DFT results

| crystal | case | functional | remark | length of the Cl–B bond [angstrom] | Cl(adsorbate)-Zr(surface) bond distance [angstrom] | height relative to the topmost heavy atom of the surface before adsorption [angstrom] |
|---|---|---|---|---|---|---|
| hydroxylated monoclinic ZrO2 (-111) facet with 4.5 μ-OH groups per nm² | Cl atom (bonded to B, and to Zr of the surface; one of 2 alike) of intact adsorbed BCl3, adsorbed at an areal density of 0.75/nm² | r2SCAN+rVV10 | a bond of the surface opens | 1.88 | 2.88 | 1.2 |